Calculated properties

When a perovskite-type SrTiO3/BaTiO3 superlattice with (110) interfaces (3 and 1 cation planes in turn, stress-free, space group Pm, pseudocubic axes a ≤ b) is calculated with r²SCAN+rVV10 (remark: not checked against measurements; functionals disagree on how polar it is; the cell is polar, so this may be a frozen ferroelectric's response; omits the quantum motion that keeps real SrTiO3 non-polar), the polarization estimated from nominal ionic charges is 14.5 μC/cm².
When the reaction RuO4* → RuO3* + O* on Ru(0001) precovered with 11.8 Si per nm² (1.02 nm² cell) is calculated with optB88-vdW//rev-vdW-DF2 (remark: the same calculation in rev-vdW-DF2 missed its lab check on clean surfaces' barriers; it may split as it lands; the layer has a lower arrangement that the search missed; the barrier may be too high, as the path starts above the reactants' lowest state; the saddle has no imaginary mode on a rigid slab; the surface itself rearranges; the layer rearranges into a lower form than its reference), the activation barrier relative to the adsorbed reactant is 0.35 eV.
We ran DD-PBE0 on HSE06 geometries on a hydrogen–fluorine defect pair (H_i–F_i) in monoclinic hafnium oxide (charge -1, spin 1/2, about C1 symmetry, nucleus: O with 4 Hf at 2.14 to 2.27 Å, 2.15 Å from the atom with the most spin) (remark: this charge is never the stable one) and found that its isotropic hyperfine parameter a for ¹⁷O is -1.69 MHz, its axial component of the ¹⁷O hyperfine tensor, (A∥ − A_iso)/2 is -6.58 MHz, its e²qQ/h for ¹⁷O is 0.33 MHz and its site spin magnetisation (Voronoi-cell integration) is 0.080 electrons.
When an O atom (neighbours Ga at 1.85 Å (which has 4 O), In at 2.08 Å (5 O), In at 2.09 Å (5 O)) in low-density amorphous InGaZnO4 (5.53 g/cm³) (undefected host, quenched structure no. 3) is calculated with HSE06 ΔSCF on r²SCAN geometries (remark: not checked against measurements; a learned potential made the glass), the O 1s XPS binding energy shift vs. the mean over O atoms in the defect-free film is 0.05 eV.
We ran HSE06 on r²SCAN geometries on an O atom (bonded to 4 Zn; 2.66 Å from the defect) at an O vacancy holding two H (charge 0; as two H on metals; the missing O was bonded to 2 Ga and 1 Zn; nearest metals Zn at 1.9 Å, Ga at 1.9 Å, Ga at 2.1 Å, Ga at 3.0 Å and Ga at 3.1 Å) in amorphous In-Ga-Zn-O (In:Ga:Zn = 1:1:4) (remark: such values missed their lab check; a learned potential made the glass; includes a lasting rearrangement of the glass) and found that its ¹⁷O C_Q is 2.88 MHz.
We ran DFT (r2SCAN) on monoclinic (P21/c) ZrO2 with Y on 6.25% of the cation sites and compensating vacancies on 1.56% of the O sites (clamped to the polar phase's (111) plane at +1% biaxial strain, in its own lowest orientation, one quasi-random Zr30Y2O63 cell) (remark: not checked against measurements) and found that its pseudocubic lattice parameter, shortest axis is 4.996 Å, its middle pseudocubic lattice parameter is 5.144 Å and its longest edge of the pseudocubic cell is 5.334 Å.
When an O atom (neighbours In at 2.12 Å (which has 4 O), In at 2.14 Å (5 O), In at 2.29 Å (6 O), In at 2.36 Å (6 O); 2.42 Å from the defect) at an O vacancy holding two H (charge 0; as two H on metals; the missing O was bonded to 3 In; nearest metals In at 2.0 Å, In at 2.1 Å, In at 2.3 Å, In at 2.8 Å and In at 3.3 Å) in indium zinc oxide (amorphous, 5 In per 1 Zn) is calculated with r²SCAN ΔSCF (remark: not checked against measurements; a learned potential made the glass), the O 1s XPS binding energy shift vs. the mean over O atoms in the defect-free film is 0.26 eV.
When one H2O molecule in porous organosilicate glass (SiCOH) with a CH3:Si ratio of 2:3 (Si27C18O45H54 model) (diffusion bottleneck in a single cell, its center 2.07 Å from the closest atom of the guest-free glass, closest contact d(H–O) = 1.98 Å) is calculated with PBE0-D3(BJ) on r²SCAN+rVV10 geometries (remark: the same calculation in r2SCAN+rVV10 missed its lab check on average over such films; the glass is a bond-switching model), the E_a for permeation (highest transition state on the easiest route through the glass vs. the free gas) is -0.28 eV and the overall diffusion barrier along the optimal minimum-energy path (MEP) through the glass, referenced to the lowest-energy site is 0.16 eV.
When the gas-phase dissociation SiFBr2⁻ → SiBr2 + F⁻ is calculated with ωB97M-V//ωB97X-D3(BJ) (remark: not checked against measurements), the fragmentation energy at 0 K is 4.25 eV.
We ran RPBE on a single Cu adatom on the Co(0001) surface alloy with 25 at.% Pd in the outermost layer (remark: the added element's arrangement is assumed) and found that its distance to the closest Co atom at the transition state for the easiest surface hop is 2.33 Å, its h_TS of the easiest hop (zero at the clean surface's outermost atom) is 1.81 Å, its Bader charge at the transition state for the most favourable hop is 0.08 e and its magnitude of the adatom's Hirshfeld spin moment at the transition state of the lowest-barrier hop is 0.04 μB.
We ran rev-vdW-DF2 on SiCl4 adsorbed on a bare CoSi2(111) slab with a Si-Co-Si surface trilayer (adsorbed as the whole molecule, 0.91 per square nanometre) (remark: not checked against measurements; at best metastable, as a reacted form is lower in r2SCAN+rVV10) and found that its energy of adsorption, negative when adsorption is favorable is -0.38 eV.
We ran DFT-PBEsol on wurtzite AlN alloyed with Sc at 8.33% of the cation sites ((0001)-oriented film at +3% biaxial strain, single Al44Sc4N48 special quasirandom structure, lowest unconstrained polarization-switching path found for 48 formula units) (remark: not checked against measurements) and found that its activation barrier for ferroelectric switching is 66.9 meV per formula unit.
We ran BEEF-vdW on rescaled rev-vdW-DF2 geometries on inward diffusion of C at the stepped Ir(211) surface (1.4 C atoms/nm², from its most stable site on the surface to that up to 2.15 Å deep) and found that its ZPE-uncorrected overall barrier is 1.12 eV.
When an adlayer of N(CH3)2 on the Si termination of Mo3Si(110) (simulation cell of 1.35 nm² in the surface plane) is calculated with r²SCAN+rVV10//rev-vdW-DF2 (remark: not checked against measurements; a forced packing, past saturation), the mean formation energy per adsorbate at 6.7 per nm², referenced to CH4(g), NH3(g) and H2(g) is 2.13 eV and the mean formation energy per adsorbate at 7.4 per nm², referenced to CH4(g), NH3(g) and H2(g) is 2.51 eV.
When an O atom (bonded to 2 Ga and 2 Zn; 3.39 Å from the defect) at an O vacancy (charge 0; the missing O was bonded to 3 Ga; nearest metals Ga at 1.6 Å, Ga at 1.7 Å, Ga at 2.4 Å, Ga at 2.8 Å and Zn at 3.1 Å) in gallium zinc oxide (amorphous, 2 Ga per 1 Zn) is calculated with LAK on r²SCAN geometries (remark: such values missed their lab check; a learned potential made the glass; includes a lasting rearrangement of the glass), the ¹⁷O C_Q is -3.27 MHz.
When wurtzite AlN with Y on 16.7% of the cation sites ((0001) film at 0% biaxial strain, one quasi-random Al40Y8N48 cell) is calculated with DFT (LDA) (remark: not checked against measurements), the static dielectric constant perpendicular to c at fixed strain is 9.48 and the static k value along c at fixed strain is 11.83.
When an oxygen divacancy (V_O–V_O) in monoclinic zirconia (ground-state structure at each charge state q) is calculated with hybrid DFT (HSE06) (remark: not checked against measurements), the relaxation volume in charge state -1 with the Fermi level at the valence band maximum is -1.3 Å^3 and the relaxation volume in charge state -1 with the Fermi level at the conduction band minimum is -0.7 Å^3.
We ran CCSD(T)//ωB97X-D3(BJ) on the ion-pair process e⁻ + AlCl(PH3) → [AlCl]⁻ + [PH3]⁺ + e⁻ (gas phase) (remark: not checked against measurements) and found that its E_th (thermochemical, 0 K) is 9.74 eV.
We ran r²SCAN molecular dynamics on the recoil ejection of SiCl3 from the surface of Si(100)-(2×1), with one H on each dimer atom, then modified (added HCl: 5.1 per nm²) (kick along the outward normal to the group SiCl3 as a whole, which has 1 Si-Si bond to the surface and whose Si lies 1.07 Å below the highest atom, 1.18 nm² cell at 0 K, one trajectory after a recoil of 4.402 eV) and found that its upward displacement of the SiCl3 after 20.59 fs is 0.5 Å, its upward displacement of the SiCl3 after 44.79 fs is 1.02 Å, its upward displacement of the SiCl3 after 73.39 fs is 1.52 Å, its upward displacement of the SiCl3 after 112.99 fs is 2.01 Å and its upward displacement of the SiCl3 after 194.39 fs is 2.51 Å.
We ran HSE06 on r²SCAN geometries on an In atom (bonded to 6 O; 2.76 Å from the defect) at an O vacancy holding two H (charge +2; as one H on metal and a hydroxyl; the missing O was bonded to 2 In and 2 Zn; nearest metals In at 2.2 Å, In at 2.6 Å, Zn at 2.7 Å, Zn at 3.0 Å and In at 3.8 Å) in amorphous In-Ga-Zn-O (In:Ga:Zn = 2:1:2) (remark: such values missed their lab check, which had only other elements; a learned potential made the glass; the structure isn't a minimum in HSE06) and found that its C_Q(¹¹⁵In) is 328 MHz.
When the reaction Ru(EtCp)2 → C14H17Ru* + H* (by C-H scission; Ru(EtCp)2 = bis(ethylcyclopentadienyl)ruthenium) at a full inhibitor layer of aniline (bound by aniline + OH* → C6H6N* + H2O; 3.6 per nm²) on wurtzite-type CoO(0001) surface with a bridging OH coverage of 5.7 nm⁻² (model of the native oxide of Co) (lateral cell area: 1.40 nm²) is calculated with rev-vdW-DF2//r²SCAN+rVV10 (remark: not checked against measurements; other bonds change too; this method nearly closes the oxide's gap), the reaction energy to the adsorbed products, relative to the separated reactants is 0.42 eV.
We ran hybrid DFT (HSE06) on a phosphorus–gallium defect pair (P_Si–Ga_Si) in α-quartz silica (space group #154) (charge -1, spin 1/2, about C1 symmetry, nucleus: O with 1 P at 1.60 Å and 1 Si at 1.61 Å, 1.6 Å from the atom with the most spin) (remark: this charge is never the stable one) and found that its smallest-magnitude principal value of the ¹⁷O hyperfine tensor is -22.5 MHz, its intermediate-magnitude principal value of the ¹⁷O hyperfine tensor is -22.8 MHz, its ¹⁷O A-tensor eigenvalue of largest magnitude is -35.0 MHz and its A_iso^core(¹⁷O) is 2.47 MHz.
We ran r²SCAN+rVV10 on Sn cluster with 6 atoms on Ti(0001) (prior to any reaction with the substrate) (remark: this method missed its lab check; the slab's magnetism may be an artefact) and found that its energy of the heaped or upright form less the flat-lying form is 0.54 eV.
When TaCl5 adsorbed on fluorinated α-Al2O3(0001), with 15.3 bridging F per nm² (coverage 0.73 per nm², intact) is calculated with r²SCAN+rVV10, the closest nonbonded contact between adsorbate Ta and surface F is 3.62 Å and the largest Ta-Cl bond length change upon adsorption is 0.046 Å.